1.5×10²¹ cm⁻³ Te-doped Si3Ge (P-4m2 host, Ge-site dopant fraction 12.5%) (chemically ordered alloy, periodic neutral impurities, r2SCAN lattice of the undoped host, spin-orbit coupling neglected) was studied in HSE06 on r2SCAN geometries (remark: this method missed its lab check), where its calculated shift in band-gap energy when the undoped host is given as many electrons, balanced by a uniform positive background charge equals -0.111 eV.
Within HSE06 on r2SCAN geometries (VASP), Mg on Al's site at the intrinsic stacking fault on (111) in AlP in F-43m (defect charge of -1) (remark: not checked against measurements; uncertain by about 0.005 eV from the potential step across the fault) is found to have a dopant segregation energy at the site closest to the fault plane, taken from the side of the polar fault with the lower dopant energy, negative values meaning segregation is favored of -0.011 eV and a minimum segregation energy over sites near the planar fault, for the side of the polar fault on which the defect has the lower energy, negative if bound to the fault of -0.021 eV.
A Cl atom (bonded to Ga of the surface) of reacted SiCl4 (split into Cl3Si (on O and Zn) and Cl (on Ga)) on bare amorphous InGaZnO4 (coverage 0.86 per nm²) was studied in r2SCAN ΔSCF on r2SCAN+rVV10 geometries (remark: not checked against measurements; one small patch, and a learned potential made the glass; other products may be lower), where its Cl 2p3/2 core-level shift with respect to Si-bound Cl in gaseous SiCl4 equals -2.06 eV, its initial-state Cl 2p3/2 chemical shift referenced to Si-bonded Cl in the free SiCl4 molecule equals -0.81 eV and its screening contribution to the Cl 2p3/2 binding energy shift with respect to Cl bound to Si in gaseous SiCl4 equals -1.25 eV.
The Cu(Hf) defect in ZrHfO4 in Pc (polar orthorhombic phase, Hf and Zr in alternate (001) planes, charge -1, spin 1, about C1 symmetry, nucleus: O with 1 Cu at 2.09 Å, 1 Hf at 2.13 Å and 2 Zr at 2.13 to 2.25 Å, 2.09 Å from the atom with the most spin) was studied in DD-PBE0 on HSE06 geometries, where its isotropic hyperfine parameter a for ¹⁷O equals -22.7 MHz, its anisotropic ¹⁷O hyperfine coupling constant b (A∥ = a + 2b) equals -12.2 MHz, its electric quadrupole interaction constant eQV_zz/h of O-17 equals -2.29 MHz and its local spin population from Voronoi analysis equals 0.142 electrons.
a free pair of neutral phosphorus atoms (zero of energy at infinitely separated atoms, lowest electronic state obtained) was studied in scalar-relativistic ωB97M-V (remark: not checked against measurements), where its V(r = 0.125 Å) equals 11337.6 eV, its V(r = 0.15 Å) equals 8303.5 eV, its V(r = 0.2 Å) equals 4821.0 eV, its V(r = 0.25 Å) equals 3030.5 eV, its V(r = 0.3 Å) equals 2042.5 eV and its V(r = 0.35 Å) equals 1465.7 eV.
Within rev-vdW-DF2, an ordered monolayer of the thiol C11H24S (R-SH → RS* + ½ H2, R = undecyl) on (110) face of bare tungsten (Γ = 3.54 molecules nm⁻², 1/cell) (remark: not checked against measurements) is found to have an energy of reaction per attached molecule starting from the unfunctionalised substrate and the gas (negative if downhill) of -3.34 eV, an area-normalised energy of reaction between the uncoated substrate and the vapour (negative when exothermic) of -11.8 eV/nm² and a work function of the bare surface of 5.07 eV.
Randomly placed interstitial C atoms in RuAl in Pm-3m (6.1 per 100 lattice sites) was studied in PBEsol, where its N(EF) equals 0.56 states/(eV atom).
Within r2SCAN+rVV10//rev-vdW-DF2, the surface reaction MoF5* + H* → MoF4* + HF* on the Si-terminated Mo3Si(110) surface (remark: the same calculation in rev-vdW-DF2 missed its lab check; a lower path, on which other bonds change too, may exist) is found to have a reaction barrier referenced to the separately adsorbed reactants of 1.27 eV.